Calculated properties

orthorhombic MgHg2S3 in Imm2, sulfur-site vacancy, Wyckoff position 4d (0, 0.16, 0.25)
functional: r²SCAN+rVV10 with HSE06 band edges
transition level above valence band (+2/0): 0.91 eV
transition level below conduction band (+2/0): 0.62 eV